[LDA] perovskite SrTiO3 with 4 Ca for Sr in 8 formula units, one quasi-random cell, stress-free (remark: not checked against measurements; the perovskite cell's tilts and polarity may come from its cation order): energy relative to 0.5 perovskite SrTiO3 + 0.5 perovskite CaTiO3 = 65.6 meV per formula unit